{"formula": "dhcp Ag(0001) surface", "case": "d_slab = 16.4 Å", "xc": "SCC-DFTB (tight binding)", "density of states within about 0.2 eV of the Fermi level [states/eV per atom]": 0.340}
{"formula": "Pd4S", "sg": "P-421c", "xc": "r2SCAN meta-GGA", "lattice constant a [Å]": 5.154, "lattice constant c [Å]": 5.626, "density [g/cm³]": 10.17, "mean distance to the nearest neighbour [Å]": 2.343, "shortest distance between two atoms [Å]": 2.343, "experiment": "a = 5.115, c = 5.59 Å (tetragonal, Pd4Se type), density = 10.27 g/cm³ (single crystal, 298 K)"}
{"formula": "Cd1 N1 Sb1 Si1(11-20) surface", "sg": "No. 156", "case": "d_slab = 9.8 Å", "xc": "SevenNet-0 (machine-learned potential)", "surface energy [J/m2]": 0.28}
{"formula": "Mg2 O3 Zn1", "case": "(10-10)-cut slab, approximately 10 Å thick, {211} in cubic notation, with copper replacing the outermost magnesium", "xc": "PBE+D3", "calculated band gap [eV]": 0.00}
{"formula": "BiSb2Te3", "sg": "P3m1", "case": "Se substituting for Te (site 2 of 6), 1 in 18", "xc": "PBE+D3(BJ)", "calculated gap between filled and empty levels [eV]": 0.170}
{"formula": "Be1 S3 Zn2", "sg": "No. 156", "case": "substitutional indium impurity at the zinc site (site 2 of 2), 12.5% In substitution", "xc": "GGA-PBEsol", "remark": "doubtful: the moment doesn't fit the electron count, so bands are partly filled on this k-mesh", "calculated widest gap near the Fermi level [eV]": 1.762, "calculated gap between filled and empty levels [eV]": 0.000}
{"formula": "MoNiSi", "sg": "F-43m", "case": "(110) surface, 9.8 Å film", "xc": "BLYP", "work function [eV]": 4.14}
{"formula": "Fe3GeC", "sg": "Pm-3m", "xc": "LAK", "calculated band gap [eV]": 0.00}
{"formula": "Mg2Zn4S3Se3", "sg": "P3m1", "case": "Ga substituting for Zn (site 2 of 4), 1 in 12", "xc": "PBEsol0", "remark": "doubtful", "net spin moment of the cell [μB]": 0.500, "largest spin moment on one atom [μB]": 0.164}
{"formula": "Co1 Ni1 Si6 Ti1", "sg": "No. 8", "case": "substitutional copper impurity at the nickel site, 1 out of 4", "xc": "DFT-LDA", "density of states within about 0.4 eV of the Fermi level [states/eV per atom]": 0.304}
{"formula": "Pt1 S4 Sn1", "sg": "No. 156", "case": "neutral sulfur-on-platinum antisite, pure-element reservoirs, 24-atom supercell", "xc": "GGA-PBEsol", "remark": "doubtful: it includes the strain energy of another functional's geometry", "defect formation energy [eV]": 2.49}
{"formula": "In3Te4", "sg": "R-3m", "case": "P substituting for Te (3-fold site), 1 in 16", "xc": "r2SCAN+D3(BJ)", "substitution energy [eV]": 1.07}